Computed values

Formula  Space group  Functional  Result
trigonal Ba3Ir2MgO9  P-3m1  r²SCAN  rms displacement at 298 K (Ba, c) 0.072 Å; rms displacement at 298 K (Ba, perpendicular to c) 0.073 Å; rms displacement at 298 K (Mg, c) 0.074 Å; rms displacement at 298 K (Mg, perpendicular to c) 0.074 Å; rms displacement at 298 K (Ir, c) 0.049 Å; rms displacement at 298 K (Ir, perpendicular to c) 0.050 Å
orthorhombic O4SrU  -  r²SCAN  rms displacement at 298 K (O, a) 0.102 Å; rms displacement at 298 K (O, b) 0.117 Å; rms displacement at 298 K (O, c) 0.111 Å